Task: estimate the GGA-PBE result for the neutral point defect V_Ba in barium calcium tungstate (Ba2CaWO6) (I4/m) (40-atom cell, from the pure elements) (remark: doubtful: it includes the strain energy of another functional's geometry).
Answer: formation energy 8.22 eV

Q: What does PBE+D3(BJ) give for the neutral point defect H_i in HfZrSn2S8 (P3m1) (36-atom cell, from the pure elements)?
A: The formation energy is 0.60 eV.

Q: What does SCAN give for the neutral point defect V_O (site 1 of 4) in Sn2GeSiO8 (Cmm2) (24-atom cell, from the pure elements) (remark: doubtful: it includes the strain energy of another functional's geometry)?
A: The formation energy is 4.63 eV.

Q: What does GGA-PBE give for the neutral point defect W_i in WSiC2 (P6_3mc) (32-atom cell, from the pure elements)?
A: The formation energy is 4.75 eV.

Task: estimate the rev-vdW-DF2 result for the neutral point defect V_S in mercury(I) sulfate (Hg2SO4) (P2/c) (28-atom cell, from the pure elements).
Answer: formation energy 7.97 eV

Task: estimate the MACE-MPA-0 (machine-learned potential) result for the neutral point defect Co_Al in cobalt aluminide (CoAl) (C2/m) (36-atom cell, Al-rich).
Answer: formation energy 2.16 eV

Q: What does GGA-PBE give for a neutral N interstitial in YSc3In2N6 (Pmm2) (24-atom cell, from the pure elements)?
A: The formation energy is 2.38 eV.

Q: What does r²SCAN+D3(BJ) give for the neutral point defect Ga_i in In2Ga2Se3Te (R3m) (32-atom cell, from the pure elements)?
A: The formation energy is 1.50 eV.

Task: estimate the GGA-PBEsol result for a neutral Mo vacancy (site 3 of 3) in TiMoN2 (C2/m) (32-atom cell, from the pure elements).
Answer: formation energy 2.47 eV

Task: estimate the GGA-PBE result for a neutral Se-on-W antisite in WMoSe2Te2 (P-6m2) (24-atom cell, from the pure elements) (remark: doubtful: it includes the strain energy of another functional's geometry).
Answer: formation energy 2.40 eV

Q: What does r²SCAN give for a neutral Li interstitial in diamond cubic Si (Fd-3m) (54-atom cell, from the pure elements)?
A: The formation energy is 0.38 eV.

Q: What does GGA-PBE give for the neutral point defect V_Co in CoNiCu (P3m1) (27-atom cell, from the pure elements)?
A: The formation energy is 1.43 eV.